Calculated properties

PBEsol ΔSCF on r²SCAN+rVV10 geometries run on hydroxyl-terminated wurtzite ZnO(0001) with bridging OH at a surface density of 5.6 nm⁻², surface Zn atom (bonded to 4 O; 1.3 Å below the adsorbate-free surface's top heavy atom; Zn-O 1.97 to 2.08 Å; one of 2 alike) beside reacted SiH4 (split into SiH3 (on O) and H (on Zn)), surface coverage 0.92 nm⁻² (remark: its lab check passed, but had no case like this; the slab has an unscreened polarization field; the slab's own field lowers the top's lines by roughly 0.2 eV against the substrate's; other products may be lower) finished: E_B(Zn 2p3/2) − E_B(substrate Zn 2p3/2) = 0.54 eV